According to DFT-PBEsol, Pb substituting for Y in YScInN3 in P3m1 (1 in 4) has a cell length a of 3.323 Å, a unit cell dimension c of 8.027 Å, a mean distance between the dopant and its 6 nearest neighbours of 2.453 Å and a per-atom volume change ΔV/V0 of 1.016 %.

At the RPBE level, monoclinic MgO4Zn3 (010) in Cm (d_slab = 8.1 Å) (remark: doubtful: it includes the strain energy of another functional's geometry) shows a surface energy of 1.13 J/m2.

According to PBE+D4, orthorhombic I2Sr (100) in Pnma (d_slab = 6.3 Å) has a computed minimum direct energy gap of 4.093 eV.

According to PET-OMat-S (machine-learned potential), the (100) surface of TiNbO4 in Cmmm (9.9 Å film) has a surface energy of 0.78 J/m2.

According to DFT (LDA), tetragonal Pb2SSe (110) in P4mm (d_slab = 9.2 Å) has a CBM depth below vacuum of 3.87 eV.

According to DFT (r2SCAN), triclinic Ge3PSi12 in P1 (long dopant–dopant distance) has a cell length a of 7.761 Å, a unit cell dimension b of 7.736 Å, a unit cell dimension c of 12.70 Å and a minimum distance between the two phosphorus atoms of 4.444 Å.

At the DFT (r2SCAN) level, InScO3 in R3c shows an electron effective mass m* of 0.40 m0.

At the DFT-PBE level, orthorhombic AgCoSn2 (010) in Pmn2_1 (d_slab = 13.8 Å) shows a vacuum work function of 4.43 eV.

According to DFT-PBE, cubic AlAs has an ε(0) of 11.6. Experimentally, it has a static permittivity of 10.06 (zincblende).

At the DFT-PBEsol level, tetragonal Ni2Se2Tl (101) in I4/mmm (d_slab = 7.3 Å) shows a vacuum work function of 4.76 eV.

According to DFT (LDA), orthorhombic MoNb2Se8W in Pmm2 has an electronic DOS in a window of about ±0.4 eV centered on the Fermi energy of 0.422 states/eV per atom.

At the HSEsol level, a 2D sheet of monoclinic ReS4Ta in Pm (thickness 1 layer) shows a CBM depth below vacuum of 4.68 eV.

According to rev-vdW-DF2, trigonal AsFPt in P3m1 has an electron effective mass m* of 0.75 m0.

According to revPBE, orthorhombic Al4As2GaP3 (100) in Imm2 (d_slab = 7.9 Å) has a computed band gap of 1.39 eV.

At the DFT-PBEsol level, a (111) slab of Pt3Sc (thickness t ≈ 9 Å) shows an electronic DOS in a window of about ±0.2 eV centered on the Fermi energy of 0.969 states/eV per atom.

At the DFT-PBEsol level, orthorhombic Mo2Si10W3 (001) in Fmmm (d_slab = 11.3 Å) shows a vacuum work function of 4.28 eV.

At the DFT (LDA) level, beta-ClCs (110) (d_slab = 9.8 Å) shows a CBM depth below vacuum of 1.58 eV.

According to DFT-PBE, the (110) surface of LaAu in Pm-3m (10.5 Å film) (remark: doubtful: it includes the strain energy of another functional's geometry) has a surface energy of 0.84 J/m2.

At the DFT (r2SCAN) level, monoclinic IrPtSi2 (010) in P2_1/m (d_slab = 7.2 Å) shows an electronic DOS in a window of about ±0.2 eV centered on the Fermi energy of 0.401 states/eV per atom.

At the DFT (r2SCAN) level, orthorhombic AlGaInN4Sc in Imma (remark: doubtful: it includes the strain energy of another functional's geometry) shows an energy of mixing ΔE_mix (reference states: ScInAl2N4 and ScInGa2N4, both in space group Imma) of 1.838 meV/atom.

According to optB88-vdW, a sheet of 1T-TiSe2 in P-3m1 (3 layers) has a vacuum work function of 5.53 eV.

At the DFT-PBE level, As substituting for Te (next to 3 Cd and 1 Zn) in CdZnTe2 in P3m1 (12.5% As) shows a cell length a of 4.428 Å, a unit cell dimension c of 7.427 Å, a mean distance between the dopant and its 4 nearest neighbours of 2.575 Å and a per-atom volume change ΔV/V0 of -3.154 %.

At the DFT (r2SCAN) level, MgZn2O3 in Imm2 shows a volume of 11.8 Å³ per atom.

At the DFT (LDA) level, NiAuSn8 in C222 shows a lowest ω_opt(Γ) (< 0 if imaginary) of 43.62 cm-1.